Calculated properties

TlAlPAs (P-4m2) | r2SCAN | volume 25.0 Å3/atom
AuGa7 (Fm-3m) | HSE12 | calculated energy band gap 0.00 eV
ScGaAl2N4 (Cm) | r2SCAN | volume 11.7 Å3/atom
TaRu<sub>5</sub>Si<sub>4</sub> (P4/mmm), external pressure of 4 GPa | HSE06 | volume 12.7 Å3/atom
LaZnAs (P6<sub>3</sub>/mmc) | r2SCAN+D3(BJ) | DOS within ~0.2 eV of E<sub>F</sub> 0.291 states/eV per atom
CdHg<sub>3</sub>Tl<sub>4</sub>Cl<sub>4</sub> (I-42m) | r2SCAN | DOS within ~0.4 eV of E<sub>F</sub> 0.083 states/eV per atom | highest Gamma-point phonon wavenumber of the calculated cell 109.3 cm-1 | ΔH<sub>mix</sub> relative to HgTlCl (P4/nmm) and CdTlCl (P4/nmm) 1.002 meV/atom
Ba<sub>2</sub>BiI (R-3m) | WC (remark: doubtful: it includes the strain energy of another functional's geometry) | ΔE<sub>f</sub> -1.42 eV/atom
L12 Fe<sub>3</sub>Pt (Pm-3m), +2.4% equibiaxial strain in (110) | HSE06 (remark: doubtful: the cells may be in different spin or electronic states, so their differences needn't come from the stated change) | energy difference ΔE with respect to the unstrained lattice -58.76 meV/atom | mean in-plane normal stress in the tension-positive convention -0.829 GPa
AgIn<sub>3</sub>As<sub>2</sub>S<sub>2</sub> (P-4m2), external pressure of 3 GPa | rSCAN | calculated minimum direct band gap 0.289 eV
Ti<sub>4</sub>C<sub>2</sub>GeCd (P-6m2) | SevenNet-l3i5 (machine-learned potential) | ΔE<sub>f</sub> -0.74 eV/atom
CaCuMnGe<sub>2</sub> (I-4m2) | PBEsol | bulk modulus B<sub>0</sub> 81 GPa
Mo2SiC (Imm2) | LDA (remark: doubtful: it includes the strain energy of another functional's geometry) | ΔE<sub>f</sub> 0.01 eV/atom
YIn<sub>4</sub>N<sub>5</sub> (I-4m2) | PBEsol | ΔE<sub>f</sub> -0.28 eV/atom
YPd<sub>2</sub>Ga (Fm-3m) | HISS | DOS within ~0.2 eV of E<sub>F</sub> 0.397 states/eV per atom | avg. Fermi velocity v<sub>F</sub> 8.613 10⁵ m/s | C<sub>11</sub> 145.2 GPa | C<sub>12</sub> 100.3 GPa | C<sub>44</sub> -27.36 GPa
Sc6YGaO12 (R-3) | PBEsol | mean electronic dielectric constant ε<sub>∞</sub> 4.547 | direction-averaged n(0) 2.132 | refractive index difference n<sub>e</sub> − n<sub>o</sub> -0.012
Tl<sub>4</sub>SSe (C2/m) | r2SCAN-L (remark: doubtful: it includes the strain energy of another functional's geometry) | ΔE<sub>f</sub> -0.44 eV/atom
MgZn<sub>5</sub>CdSe<sub>7</sub> (Cm) | HSE06 | average Se-site bond length (4 nearest neighbors) 2.512 Å
MgCu<sub>2</sub>GeSeTe<sub>3</sub> (Cm), in the unit cell of MgCu<sub>2</sub>SiSeTe<sub>3</sub> | PET-MAD-S 1.6+D3(BJ) (machine-learned potential) (remark: without LO-TO splitting) | highest Γ-point phonon frequency 295 cm-1
BaSn<sub>2</sub>S<sub>3</sub> (I4/mmm) | r2SCAN | m<sub>e</sub>* 0.17 m_e
Zn7STe6 (R-3m) | HSE06 | calculated energy band gap 0.00 eV
SrCu<sub>2</sub>GeP (I4mm), in the unit cell of SrPd<sub>2</sub>GeP | r2SCAN | c-axis resistivity–mean free path product 20.11 10⁻¹⁶ Ω m²
indium gallium aluminum phosphide InGaAl3P5 (R3m) | PET-MAD-S 1.6 (machine-learned potential) | Voigt–Reuss–Hill shear modulus 43.46 GPa | VRH Young's modulus 109.5 GPa | C<sub>11</sub> 141.1 GPa | C<sub>12</sub> 47.23 GPa | C<sub>13</sub> 37.71 GPa | C<sub>33</sub> 158.3 GPa
Ti<sub>4</sub>CuGaC<sub>2</sub> (P-6m2) | WC (remark: doubtful: it includes the strain energy of another functional's geometry) | ΔE<sub>f</sub> -0.65 eV/atom
PtSi (Cmcm) | r2SCAN-L | DOS within ~0.2 eV of E<sub>F</sub> 0.317 states/eV per atom | avg. Fermi velocity v<sub>F</sub> 5.339 10⁵ m/s
InGaAl4N3P3 (Cm), -3% uniaxial strain along [100] | r2SCAN | longest In–neighbour distance in the first coordination sphere 2.511 Å | mean transverse normal strain 0.831 %
B<sub>3</sub>N<sub>2</sub>P (I-4m2), uniaxial strain ε = +4.5% along [100] | PBEsol | volume 7.8 Å3/atom
Nb<sub>3</sub>Mo<sub>2</sub>Rh (P4/mmm) | PBEsol | DOS within ~0.4 eV of E<sub>F</sub> 0.720 states/eV per atom | highest Gamma-point phonon wavenumber of the calculated cell 256.6 cm-1
SbAuNiSn (P3m1) | LDA | volume 19.1 Å3/atom
HgBe<sub>3</sub>S<sub>2</sub>Se<sub>2</sub> (Cmm2) | r2SCAN (remark: doubtful) | m<sub>h</sub>* (harmonic average over directions) 0.461 m_e
AuBS2 (P21) | HSE06 | calculated energy band gap 1.54 eV
TiPt<sub>4</sub>Al (Cmmm), +1% equibiaxial strain in (001) | r2SCAN | lattice parameter a 4.097 Å | b 11.30 Å | c lattice constant 3.926 Å | crystallographic density D<sub>x</sub> 15.63 g/cm^3 | avg. NN distance r<sub>NN</sub> 2.613 Å | minimum distance from Pt to its nearest neighbors 2.594 Å
Ta2GaC MAX phase (P63/mmc), -1.2% uniaxial strain along [1-100] | r2SCAN | volume 14.1 Å3/atom